Simulation summary

Task: estimate the DFT-r2SCAN result for Ni4In3Sn2Sb (space group P3m1) (-3.6% (0001) biaxial strain).
Answer: calculated band gap 0.00 eV

Q: What does DFT-r2SCAN give for FeCo9Pt2 (space group P3m1)?
A: The net magnetization is 1.66 Bohr magnetons per atom.

Q: What does DFT (LDA) give for Pt2Ag (space group Cmmm) (remark: doubtful: it includes the strain energy of another functional's geometry)?
A: The ΔE relative to the I4/mmm configuration is 25.03 meV/atom.

Task: estimate the PBEsol+DMFT result for FeTl5Cd (space group Ama2).
Answer: maximum dynamically screened moment of a d shell in the paramagnetic state 2.569 Bohr magnetons and max. d-shell μ_inst 2.725 Bohr magnetons